1. SrPdSnSb (Cmcm): r2SCAN+rVV10 formation energy -0.79 eV per atom
2. PrRu₄As₁₂ (Im3̄): DFT-r2SCAN bulk modulus 137 GPa
3. Fe13Ti7O30 (P1): r2SCAN+U magnetisation 0.089 T
4. Cs₃Ho₃PuS₈ (R3̄m): DFT-HSE06 (remark: 4f levels left out) calculated least direct gap 2.08 eV
5. ZrAgIn (P6̄m2): DFT-r2SCAN volume 20.6 Å³ per atom
6. K₂In₂RuO₆ (C2/m): DFT-r2SCAN hole mass (along a) 0.88 m_e, hole mass (along b) 1.6 m_e
7. AcAgF4 (P4/mmm): r2SCAN shifted to the HSE06 gap refractive index at long wavelengths 1.58, electronic permittivity 2.49, refractive index at 589 nm 1.59, birefringence at long wavelengths 0.009, birefringence at 589 nm 0.009, Abbe number 77
8. Cu₃ZnCr₈Se₁₆ (R3m): DFT-HSE06 calculated band gap 0.00 eV
9. Ta2Ni3Ge (P63/mmc): DFT-r2SCAN resistivity times mean free path along worst axis 20.0 ×10⁻¹⁶ Ω m², spin polarisation of current 19 %
10. K₄US₅ (I4): r2SCAN shifted to the HSE06 gap + SOC refractive index at long wavelengths 2.12, electronic permittivity 4.49, refractive index at 589 nm 2.42, birefringence at long wavelengths 0.081, birefringence at 589 nm 0.121, onset of direct absorption at 1 per μm 2.16 eV
11. C₁₄H₁₃NO₅ (P1̄): r2SCAN+rVV10 electron density of states mass 9.3 m_e, effective density of conduction states at 300 K 7.2e+20 per cm³, distance to the next conduction band 0.05 eV, hole mass 11 m_e, hole density of states mass 9.1 m_e, effective density of valence states at 300 K 6.9e+20 per cm³
12. Mg₁₃Ir₃ (R3̄c): DFT-r2SCAN formation energy -0.26 eV per atom
13. CeSI (Pbca): r2SCAN+rVV10 electron density of states mass 22 m_e, effective density of conduction states at 300 K 2.6e+21 per cm³, distance to the next conduction band of its spin 0.00 eV, distance to the conduction bottom of the other spin 0.40 eV, hole mass 44 m_e, hole density of states mass 9.9 m_e
14. Sc₅IrPt₂ (Pbam): DFT-r2SCAN interband ε2 (0.5 eV) 58, interband ε2 (0.75 eV) 39, interband ε2 (1 eV) 30, interband ε2 (1.25 eV) 28, interband ε2 (1.5 eV) 26, interband ε2 (2 eV) 17
15. NaPb₂NpBr₈ (P2/m): r2SCAN+rVV10 hole mass (at 9° from [101]) 3.1 m_e, hole mass (at 12° from [10−1]) 28 m_e
16. YbCu₄Ga₈ (I4/mmm): DFT-r2SCAN interband ε2 (3 eV) 17, interband ε2 (5 eV) 6.5
17. LaIr₃AuB (P6/mmm), 193Ir Mössbauer effect: DFT-r2SCAN isomer shift against Ir metal (Ir) -0.02 mm/s
18. SbSeS₅ (P1): r2SCAN+rVV10 mean Bader basin volume (Sb) 28.4 Å³, mean Bader basin volume (Se) 27.2 Å³, mean Bader basin volume (S) 27.7 Å³
19. SrPdO₃ (Pnma): DFT-r2SCAN distance to the next valence band 0.00 eV
20. FeAl₂ (Fd3̄m): DFT-r2SCAN unscreened plasma energy of free electrons 1.16 eV, lowest plasmon 18.67 eV, sunlight absorbed by an opaque piece 45 %, daylight through a 10 nm film 21 %, mean interband ε2 from 800 to 2500 nm 36
21. La2MnRh4Sb3 (P-4m2): DFT-r2SCAN field gradient Vzz (La) 2.07 ×10²¹ V/m², field gradient's asymmetry (La) 0.70, quadrupole coupling size (La) 10.3 MHz, highest NQR line (La) 2.09 MHz, field gradient Vzz (Mn) 3.22 ×10²¹ V/m², field gradient's asymmetry (Mn) 0.08
22. epsilon-TaN (P6̄2m): DFT-r2SCAN permittivity at 633 nm (ε1) 8.5, permittivity at 633 nm (ε2) 13
23. VWC (P3m1): DFT-r2SCAN states at the Fermi level per eV per atom of its element (V 3d) 0.80, states at the Fermi level per eV per atom of its element (W 5d) 0.48, states at the Fermi level per eV per atom of its element (C 2p) 0.048
24. FeMo₂Te₄ (P1): r2SCAN+rVV10 volume 24.9 Å³ per atom
25. Ca₂NiH₄ (C2/c): DFT-HSE06 calculated band gap 2.14 eV
26. LiCe₂Br₈ (C2/m): r2SCAN+rVV10 magnetic moment 0.00 μB per atom
27. Pt₈Al (I4/mmm): DFT-r2SCAN reflectance (450 nm) 63 %, reflectance (550 nm) 69 %, reflectance (633 nm) 70 %, reflectance (650 nm) 71 %
28. ZrRu6Ga5 (Cmmm): DFT-r2SCAN formation energy -0.45 eV per atom
29. Sr₂Pd₃PtGe₄ (P4̄m2): DFT-r2SCAN elastic constant (C11) 146 GPa, elastic constant (C12) 52.5 GPa, elastic constant (C13) 82.8 GPa, elastic constant (C33) 134 GPa, elastic constant (C44) 43.2 GPa, elastic constant (C66) 17.4 GPa
30. Ca₃Au₃Al₈ (C2/m): DFT-r2SCAN mean Bader charge (Ca) 1.34 e, mean Bader charge (Au) -2.87 e, mean Bader charge (Al) 0.57 e
31. C₂₀H₂₀Cl₄I₂N₄ (P1̄): r2SCAN+rVV10 gap slope with pressure -67.2 meV/GPa, calculated gap slope with log volume 0.80 eV, calculated least direct gap slope with log volume 0.34 eV, hydrostatic bulk modulus 12.0 GPa
32. FePt₃Al (C2/c): DFT-r2SCAN elastic constant (C46) -18.4 GPa